{"compound": "product complex of the gas-phase protolysis Ti(N(CH3)2)2Cl2 + HI → Ti(N(CH3)2)Cl2I + HN(CH3)2", "system": "total electron spin 0", "method": "ωB97X-D3(BJ)", "separation of the hydrogen and nitrogen atoms between which the reaction forms a bond [Å]": 1.02, "hydrogen-nitrogen bond order from Mayer analysis for the bond that the reaction forms": 0.94}
{"compound": "transition state of the gas-phase silylation Ta((CH3)3CN)(N(CH3)2)3 + SiHCl3 → Ta((CH3)3CN)(N(CH3)2)2(SiCl3) + HN(CH3)2", "system": "spin multiplicity 1, reaction step 1/2", "method": "ωB97X-D3(BJ)", "separation of the hydrogen and nitrogen atoms between which the reaction forms a bond [Å]": 1.34, "hydrogen-nitrogen bond order from Mayer analysis for the bond that the reaction forms": 0.27}